| formula | case | method | remark | result |
|---|---|---|---|---|
| unsupported (001) nanosheet comprising 2 cationic layers of orthorhombic Pca21-ZrO₂ | polar axis ∥ c, H₂O adsorbed on both sides (2 per side per 27 Å² cell), the positive side losing 1 H⁺ per cell to the negative side | r2SCAN+rVV10 | not checked against measurements; sensitive to the arrangement of H; the k-mesh can miss a band edge | bulk-based EA of the positively polarized surface 1.84 eV; bulk-referenced electron affinity (negative polarization face) 1.48 eV |
| a free-standing (100) film of 6 cation layers cut from polar orthorhombic (Pca21) HfO2 | polar axis c, at +3% biaxial strain, bare | one-shot HSE06 on r2SCAN+rVV10 orbitals and geometries | not checked against measurements; it may have no barrier to the lower form; only metastable; the k-mesh can miss a band edge | bulk-referenced electron affinity (average of the two surfaces) 2.54 eV |
| freestanding (111)-oriented nonpolar Pbcn Hf₀.₅Zr₀.₅O₂ thin film with a thickness of 5 cation layers | orientation given for a 4.9 Å × 5.7 Å × 5.2 Å cell, alternating hafnium and zirconium planes, biaxial strain ε = +1.5%, bare surfaces | r2SCAN+rVV10 | not checked against measurements; the k-mesh can miss a band edge | χ (from bulk CBM, face with higher E_vac) 2.67 eV; bulk-referenced electron affinity (lower-vacuum-level side) 2.56 eV |